{"formula": "hexagonal TiCrP (10-10) surface", "sg": "P-62m, no. 189", "case": "16.6-Å-thick slab", "xc": "DFT (LDA)", "remark": "doubtful: it includes the strain energy of another functional's geometry", "surface energy [J/m²]": 3.12}